First-principles data

Formula & Symmetry & System & Theory & Remark & Result \\
\hline
AlHCl adsorbed on Al-terminated Al3Ti(110) & - & - & rev-vdW-DF2 & this method missed its lab check & energy of formation from Al(s) and HCl(g) -1.88 eV \\
aqueous acid attack by H₃O⁺ on cluster-modeled GeO₂ (Ge(OH)₃-OGeH₃) with hydrolytic Ge-O bond rupture & - & 3 added explicit waters, c(etchant) = 1 mol/L, along the associative path & LC-ωPBE-D3(BJ)/SMD//B3LYP-D4 & this method missed its lab check; probably too high, as the hydronium must stay beside the bond & Gibbs energy of activation at 25 °C taken as the largest increase from the reactants or any preceding minimum 58.0 kJ/mol; base-10 logarithm of the per-bond Eyring rate in s⁻¹ at 25 °C and an etchant concentration of 1 mol L⁻¹ 2.6 \\
gaseous SiBr4 & - & 10 Pa in 100 Pa N₂ & unimolecular rate theory on ωB97M-V//PBE0-D3(BJ) & this method missed its lab check on main-group rates & log10(k_max / s⁻¹) for total one-step unimolecular decomposition at 100 °C, with k_max an upper bound -33.3; log10(k_max / s⁻¹) for total one-step unimolecular decomposition at 200 °C, with k_max an upper bound -23.1; log10(k_max / s⁻¹) for total one-step unimolecular decomposition at 300 °C, with k_max an upper bound -16.6; log10(k_max / s⁻¹) for total one-step unimolecular decomposition at 400 °C, with k_max an upper bound -12.1 \\
wurtzite CoO(0001) with 5.7 bridging OH per nm² (a model of cobalt's native oxide) & - & reaction MoO2Cl2 → MoO2Cl* + Cl*, 1.40 nm² cell & rev-vdW-DF2//r²SCAN+rVV10 & not checked against measurements; other bonds change too; this method nearly closes the oxide's gap & ΔEr for forming the adsorbed products from the non-interacting reactants -2.73 eV \\
gaseous NHCl & - & name: chlorohydridonitrogen & ωB97M-V//ωB97X-D3(BJ) & not checked against measurements & vertical ionisation energy (VIE) 10.74 eV; vertical electron affinity 1.03 eV; AEA 1.22 eV; vertical detachment energy of the anion 1.39 eV \\
Si-C bond breaking by F⁻ in the water-solvated Si(OH)₂F-CH₃ cluster model of a low-dielectric-constant organosilicate & - & 3 added explicit waters, c(etchant) = 1 mol/L, along the associative path & PBE0-D3(BJ)/SMD//B3LYP-D4 & this method missed its lab check & complexation free energy at 25 °C (reactant complex minus separated reactants) 12.8 kJ/mol; Gibbs free energy of the first transition state (Si-F bond formation) relative to the separated reactants at 25 °C 42.4 kJ/mol; free energy of the adduct intermediate relative to the isolated reactants at 25 °C 26.8 kJ/mol; ΔG(25 °C) for separated reactants → TS2 (2 H transfers accompanying Si–C cleavage) 169.2 kJ/mol; ΔGPC relative to isolated reactants (T = 25 °C) -69.8 kJ/mol \\
adsorbed CH₃CH(CH₃)N on Ni–Si-terminated NiSi(010) (lattice constants ordered b < a < c) & - & - & RPBE//rev-vdW-DF2 & the same calculation in rev-vdW-DF2 missed its lab check & formation energy E_f with respect to gaseous CH₄, NH₃ and H₂ 2.29 eV \\
hydroxylated monoclinic ZrO2(-111), with 4.5 bridging OH per nm² & - & reaction (O)2Zr(NEtMe)2* + H2O → (O)2Zr(NEtMe)(OH)* + HNEtMe (co-reactant's ligand exchange; following O-H* + Zr(NEtMe)4 → O-Zr(NEtMe)3* + HNEtMe and then O-H* + O-Zr(NEtMe)3* → (O)2Zr(NEtMe)2* + HNEtMe; the grafted Zr is bonded to four O of the surface), 1.33 nm² cell & r²SCAN+rVV10 & this method missed its lab check on barriers; the reference surface relaxed to a lower form & reaction barrier starting from an intermediate, E_act 0.24 eV; ETS relative to separated reactants -1.25 eV; reverse activation energy from an intermediate 0.28 eV; overall energy barrier including desorption (largest rise from any state to a later one) 2.19 eV \\
O at an interstitial site in amorphous Ga-Zn oxide (Ga:Zn = 1:2 at. ratio) & - & charge state -1, O–Zn bond lengths 1.87, 2.01 and 2.05 Å & DFT (r2SCAN) & a learned potential made the glass & q_Bader of that O -0.88 e \\
a-C:H with 36 at.% H (modeled as C₉₆H₅₄) & - & reaction C=C + H2O → C(OH)-CH of one molecule with one C=C bond, minimum over the sampled bonds of this type & PBE0-D3(BJ) on r²SCAN+rVV10 geometries & the same calculation in r2SCAN+rVV10 missed its lab check on reaction energies; the glass is a bond-switching model & reaction energy ΔE referenced to the isolated molecule and the bare glass, negative if favorable -0.93 eV \\
Si–O bond cleavage in SiF₃-OSiH₃ (SiO₂ cluster model) by HF₂⁻ and NH₄⁺ in aqueous solution & - & with 3 extra water molecules treated explicitly, 1 mol L⁻¹ preassembled etchant, via an associative pathway & ωB97M-V/SMD//B3LYP-D4 & this method missed its lab check & complexation free energy at 25 °C (reactant complex minus separated reactants) 18.7 kJ/mol; ΔG_TS1 referenced to the separate reactants (Si–F bond making and H transfer, T = 25 °C) 21.1 kJ/mol; Gibbs energy change from the separated reactants to the first intermediate (adduct) at 25 °C -19.3 kJ/mol; ΔG‡ of TS2 measured from the separated reactants at 25 °C (Si–F formation with 3 H transfers) 0.3 kJ/mol; free energy of intermediate 2 (an adduct) with respect to the isolated reactants at 25 °C -39.0 kJ/mol; G(TS3, Si-O breaking) − ΣG(isolated reactants) at 25 °C -18.6 kJ/mol \\
beta-Ga₂O₃ & - & Bi substituting for Ga (Bi_Ga), charge +2, on the Ga site with 6 O at 1.94 to 2.07 Å, atom: O with 3 Ga at 1.92 to 2.16 Å and 1 Bi at 2.14 Å, 2.1 Å from the defect & PBEsol ΔSCF on r²SCAN geometries & such values missed their lab check & O 1s core-level shift relative to the same site in the perfect crystal 1.07 eV; O 1s binding energy minus its site-averaged value in the defect-free lattice 1.18 eV \\
Mn5Si3-type Zr5Si3 & P63/mcm & - & RPBE//rev-vdW-DF2 & not checked against measurements & ΔGf(200 °C), harmonic approximation -0.794 eV per atom; ΔGf(300 °C), harmonic approximation -0.790 eV per atom; ΔGf(400 °C), harmonic approximation -0.786 eV per atom \\
gas-phase dissociation of the loosely bound CF₃OCHF₂⁻ complex into CHF₂O⁻ and CF₃ & - & parent molecule: difluoromethyl trifluoromethyl ether & ωB97M-V//ωB97X-D3(BJ) & not checked against measurements & E_diss at 0 K 1.23 eV \\
surface reaction MoOI₂(a) → MoI₂(a) + O(a) on the Si termination of hexagonal MoSi₂(101̄1) & - & - & r²SCAN+rVV10//rev-vdW-DF2 & the same calculation in rev-vdW-DF2 missed its lab check & reaction barrier measured from the adsorbed reactant 0.84 eV \\
H interstitial near the interface of SiO₂ and Si₀.₇₅Ge₀.₂₅(001) strained to Si & - & within amorphous SiO₂, 2.0 Å off interface 2, attached to 1 O in charge state q = +1, to 1 H in charge state q = -1 & hybrid DFT (HSE06) & one site in one model; the defect moves or rebonds away from this site; its depth differs with its charge & total spin magnetization in charge state -1 0.00 μ_B; distance from the H atom to its nearest bonded neighbour, H, charge state -1 0.739 Å; Q(H) from IAO analysis, charge state -1 -0.03 e \\